{"compound": "amorphous phase of In-Ga-Zn-O with 4:2:3 cation stoichiometry", "system": "O atom (neighbours Ga at 1.89 Å (which has 5 O), Zn at 2.08 Å (5 O), In at 2.10 Å (6 O), In at 2.26 Å (6 O)), defect-free, quenched sample 4, 1 eV broadening, energy scale calibrated to ZnO's measured peak", "method": "r2SCAN with half a core hole", "remark": "such values missed their lab check; a learned potential made the glass", "peak energy of the O K-edge absorption (5th of 6 peaks) [eV]": 543.2, "peak energy of the O K-edge absorption (6th of 6 peaks) [eV]": 546.5}
{"compound": "gaseous Mo(allyl)3", "system": "name: tris(allyl)molybdenum", "method": "ωB97M-V//ωB97X-D3(BJ)", "change in the anion's energy on relaxing from the neutral's geometry [eV]": -0.22}
{"compound": "titanium segregated at the Ru(0001)∥Ta-terminated WC-type TaN(0001) coincidence interface", "system": "one solute atom per 1.01 nm², matched at 16:13 surface cells, rotated by 13.9°, TaN strained by 2.2% and 2.2%", "method": "r²SCAN", "remark": "this method missed its lab check; an idealized interface, with no sites tried inside the TaN; the host has moments that may be an artifact; the conductor would break within itself first", "Rice-Wang change in the work of separation per solute atom (negative if embrittling) (solute on the TaN fracture surface) [eV]": 0.81, "change in the work of separation per area (solute on the TaN fracture surface) [J/m²]": 0.13}
{"compound": "one Fe atom on free-standing graphene with a divacancy", "system": "where it lands, in a periodic sheet of 70 atoms", "method": "r2SCAN+rVV10", "work function (on the atom's side) [eV]": 4.37}